Computed values

- OH-terminated α-cristobalite SiO2(101) bearing 4.9 single Si–OH groups per square nanometer, adsorbed product of the step O-H* + MoOCl4 → O-MoOCl3* + HCl, surface coverage 0.61 nm⁻²: r2SCAN on r2SCAN+rVV10 geometries (remark: the product may have lower forms) ΔE_vac relative to the adsorbate-free surface -0.01 eV